Compound & Method & Remark & Result \\
\hline
one Cr atom on free-standing graphene with a six-atom hole (one ring) whose 6 rim atoms each carry one F & r²SCAN+rVV10 & this method missed its lab check & energy relative to the free atom (at the transition state for passing through) 0.16 eV; energy relative to bulk Cr (at the transition state for passing through) 3.91 eV; energy relative to an adatom on the pristine sheet (at the transition state for passing through) 0.58 eV \\
one W atom on a free-standing octahedral (1T) SnS$_2$ monolayer missing one S atom from the upper face and a nearest S atom from the lower face & RPBE on r²SCAN+rVV10 geometries & the same calculation in r2SCAN+rVV10 missed its lab check & energy relative to the free atom (at the transition state for passing through) -4.85 eV; energy relative to an adatom on the pristine sheet (at the transition state for passing through) 0.34 eV \\
single Ta atom on suspended monolayer h-BN with a six-atom nanopore (one ring missing), 6 rim atoms each saturated by one H & rev-vdW-DF2 on r²SCAN+rVV10 geometries & the same calculation in r2SCAN+rVV10 missed its lab check & energy relative to the free atom (at the transition state for passing through) -1.14 eV; energy relative to an adatom on the pristine sheet (at the transition state for passing through) -0.47 eV \\
isolated Mg atom on defective free-standing ML GaS (one V_S, upper face) & RPBE on r²SCAN+rVV10 geometries & the same calculation in r2SCAN+rVV10 missed its lab check & energy relative to the free atom (at the transition state for passing through) 1.19 eV; energy relative to an adatom on the pristine sheet (at the transition state for passing through) 1.14 eV \\
one Y atom on free-standing monolayer 1H-MoS2 with two neighbouring empty S columns & HSE06+rVV10 on r²SCAN+rVV10 geometries & the same calculation in r2SCAN+rVV10 missed its lab check & energy relative to the free atom (at the transition state for passing through) -3.81 eV; energy relative to an adatom on the pristine sheet (at the transition state for passing through) -1.22 eV \\
one Sb atom on suspended monolayer 1H-MoS$_2$ where the two S atoms of one column are both exchanged for O & rev-vdW-DF2 on r²SCAN+rVV10 geometries & the same calculation in r2SCAN+rVV10 missed its lab check; the saddle is unconfirmed & energy relative to the free atom (at the transition state for passing through) 5.44 eV; energy relative to an adatom on the pristine sheet (at the transition state for passing through) 5.94 eV \\
single W atom on freestanding pristine monolayer TiS$_2$ in the 1T phase & rev-vdW-DF2 on r²SCAN+rVV10 geometries & the same calculation in r2SCAN+rVV10 missed its lab check & energy relative to the free atom (at the transition state for passing through) -5.47 eV \\
one O atom on free-standing pristine graphene & r²SCAN+rVV10 & r2SCAN+rVV10 missed the one such barrier measured; bonds of the sheet break open & energy relative to the free atom (at the transition state for passing through) 3.45 eV; energy relative to ½ O2 (at the transition state for passing through) 6.26 eV \\
one Li adatom on defective free-standing monolayer 1T-PtSe$_2$ (one Pt vacancy) & rev-vdW-DF2 on r²SCAN+rVV10 geometries & the same calculation in r2SCAN+rVV10 missed its lab check & energy relative to the free atom (at the transition state for passing through) -1.74 eV; energy relative to an adatom on the pristine sheet (at the transition state for passing through) 0.28 eV \\
one Pd adatom on defective free-standing monolayer 1T-PtSe$_2$ (one Pt vacancy) & HSE06+rVV10 on r²SCAN+rVV10 geometries & the same calculation in r2SCAN+rVV10 missed its lab check; may not be converged; the highest hop lies on one face, not in the crossing & energy relative to the free atom (at the transition state for passing through) -2.05 eV; energy relative to an adatom on the pristine sheet (at the transition state for passing through) 0.15 eV \\
isolated Ti atom on defective free-standing ML GaS (one V_S, upper face) & HSE06+rVV10 on r²SCAN+rVV10 geometries & the same calculation in r2SCAN+rVV10 missed its lab check & energy relative to the free atom (at the transition state for passing through) -2.15 eV; energy relative to an adatom on the pristine sheet (at the transition state for passing through) -1.01 eV \\
single Cr atom on freestanding pristine monolayer 1H-MoTe$_2$ & RPBE on r²SCAN+rVV10 geometries & the same calculation in r2SCAN+rVV10 missed its lab check; the top is a crossing of two electronic states & energy relative to the free atom (at the transition state for passing through) 0.83 eV \\
one Ir atom on free-standing graphene with a six-atom hole (one ring) whose 6 rim atoms are replaced by O & RPBE on r²SCAN+rVV10 geometries & the same calculation in r2SCAN+rVV10 missed its lab check & energy relative to the free atom (at the transition state for passing through) 0.69 eV; energy relative to an adatom on the pristine sheet (at the transition state for passing through) 1.34 eV \\
single Ta atom on freestanding 1H-MoSe$_2$ monolayer with one Se vacancy in the top Se layer & RPBE on r²SCAN+rVV10 geometries & the same calculation in r2SCAN+rVV10 missed its lab check; the path crosses beside the opening & energy relative to the free atom (at the transition state for passing through) -1.28 eV; energy relative to an adatom on the pristine sheet (at the transition state for passing through) 0.43 eV \\
one Pd atom on free-standing graphene with a single C vacancy under 4% biaxial tensile strain & RPBE on r²SCAN+rVV10 geometries & the same calculation in r2SCAN+rVV10 missed its lab check; the saddle is unconfirmed & energy relative to the free atom (at the transition state for passing through) -3.39 eV; energy relative to an adatom on the pristine sheet (at the transition state for passing through) -2.51 eV \\
single Re atom on Se-deficient freestanding monolayer 1T-PtSe$_2$, one Se atom removed from the top surface & RPBE on r²SCAN+rVV10 geometries & the same calculation in r2SCAN+rVV10 missed its lab check; a second code binds it more weakly & energy relative to the free atom (at the transition state for passing through) -2.62 eV \\